First-principles data

crystal & space group & system & method & remark & density of states within about 0.4 eV of the Fermi energy [states/eV per atom] \\
\hline
GeSi$_2$C$_2$Sn & P3m1 & - & rev-vdW-DF2 & - & 0.112 \\
Ti4AlN5 & R-3m & O substituting for N (site 1 of 3), 20% O & DFT-PBEsol & - & 0.341 \\
Bi$_3$Sb & Fm-3m & - & revPBE & doubtful & 0.607 \\
TaP & P-6m2 & hafnium-on-tantalum substitution (HfTa), -1.2% (0001) epitaxial strain, dopant fraction 1/18 & WC & - & 0.226 \\